DFT results

Task: estimate the HSE06 on r2SCAN geometries result for an In atom (neighbours O at 2.09, 2.09, 2.12, 2.13 and 2.30 Å; nearest metal Zn at 3.06 Å; 4.6 Å from the defect) at an O vacancy (charge +1; the missing O was bonded to 2 In, 1 Ga and 1 Zn; nearest metals Zn at 1.7 Å, Ga at 1.9 Å, In at 2.3 Å, In at 2.7 Å and Zn at 3.8 Å) in a-InGaZnO₄ at a low density of 5.53 g/cm³ (remark: not checked against measurements; a learned potential made the glass; this method's Ga and In couplings were 30 to 70% too small in two measured radicals; the isotropic part lacks core polarization; this form is never the stable one in HSE06).
Answer: isotropic part of the ¹¹⁵In hyperfine tensor 56.6 MHz, ¹¹⁵In hyperfine coupling tensor principal component (smallest in magnitude) 55.3 MHz, ¹¹⁵In A-tensor principal value (middle by absolute value) 55.8 MHz and ¹¹⁵In HFCC (largest-magnitude principal component) 58.8 MHz

Q: What does LAK on r2SCAN geometries give for an In atom (neighbours O at 2.14, 2.15, 2.16, 2.22 and 2.23 Å; nearest metal Ga at 3.00 Å; 4.3 Å from the defect) at an O vacancy (charge +1; the missing O was bonded to 1 In and 2 Ga; nearest metals In at 1.2 Å, Ga at 2.6 Å, Ga at 3.1 Å, Ga at 3.3 Å and Zn at 3.4 Å) in a-InGaZnO (In:Ga:Zn = 1:4:1) (remark: not checked against measurements; a learned potential made the glass; the isotropic part lacks core polarization; this form is never the stable one in HSE06)?
A: The isotropic part of the ¹¹⁵In hyperfine tensor is 55.3 MHz, the ¹¹⁵In hyperfine coupling tensor principal component (smallest in magnitude) is 54.7 MHz, the ¹¹⁵In A-tensor principal value (middle by absolute value) is 55.4 MHz and the ¹¹⁵In HFCC (largest-magnitude principal component) is 55.8 MHz.